{"formula": "HfSiO4", "sg": "I41/amd", "case": "B on Si's site next to P on Si's site, charge 0, atom: P with 4 O at 1.54 Å, part of the defect", "xc": "PBEsol ΔSCF on r2SCAN geometries", "remark": "such values missed their lab check, which had only other elements", "P 2p binding energy minus that of phosphorus substituting for silicon in charge state +1 [eV]": -0.27}
{"formula": "InP", "case": "S_P-Cd_In, charge 0, atom: P with 1 Cd at 2.52 Å and 3 In at 2.53 to 2.54 Å, 2.5 Å from the defect", "xc": "r2SCAN ΔSCF", "remark": "such values missed their lab check, which had only other elements; one k-point can split like atoms by about 0.3 eV", "P 2p binding energy shift with respect to the pristine bulk [eV]": -0.24, "initial-state term of ΔE_B(P 2p) (defective minus perfect crystal) [eV]": -0.26, "screening contribution to the P 2p binding-energy shift with respect to the pristine crystal [eV]": 0.02}